Computed values

monoclinic LaGaZn (C2/m, #12)
functional: GGA-PBEsol
mean atomic volume: 21.6 Å³/atom

orthorhombic CrW$_{3}$Si$_{8}$ (C222, #21)
functional: r²SCAN
density of states within about 0.4 eV of the Fermi energy: 0.277 states/eV per atom
highest Γ-point phonon frequency of the simulation cell: 456.5 cm^-1

orthorhombic Zn$_{2}$Hf$_{2}$BiSb (Imma, #74)
functional: r²SCAN
Sb–neighbour distance averaged over the 9 closest atoms: 3.020 Å

rhombohedral Sr$_{2}$CoCu (R3m, #160)
functional: DFT-LDA
density of states within about 0.2 eV of the Fermi energy: 0.751 states/eV per atom
Fermi-surface average of v$_{F}$: 2.205 10⁵ m/s
largest local magnetic moment (spin contribution): 0.000 μB

tetragonal ScPt$_{6}$Zn (P4/mmm, #123)
functional: WC
density of states within about 0.2 eV of the Fermi energy: 0.771 states/eV per atom

orthorhombic TiGaSi (Cmcm, #63), under 9 GPa
functional: HISS
density of states within about 0.2 eV of the Fermi energy: 0.284 states/eV per atom

monoclinic KLa$_{2}$RuO$_{6}$ (C2/m, #12)
functional: HSE
remark: not the ground state
mean atomic volume: 15.1 Å³/atom

GaAl2P3 (P3m1), -3.6% biaxial strain in the (0001) plane, other dimensions held
functional: HSE
calculated band-gap energy: 1.92 eV

trigonal LiRhTe$_{2}$ (P-3m1, #164)
functional: PET-MAD-S 1.6 (machine-learned potential)
bulk elastic modulus: 53 GPa

trigonal Al$_{6}$P$_{2}$AsSb$_{3}$ (P3m1, #156)
functional: PET-OMat-S (machine-learned potential)
ΔH$_{f}$: -0.29 eV atom⁻¹

Cs4BeAs2 (R-3m)
functional: MACE-MPA-0 (machine-learned potential)
mean atomic volume: 43.4 Å³/atom

tetragonal AgNi$_{2}$Co$_{3}$ (P4/mmm, #123)
functional: r²SCAN
minimum optical phonon frequency ω$_{min}$ at the Γ point (imaginary modes negative): 76.94 cm^-1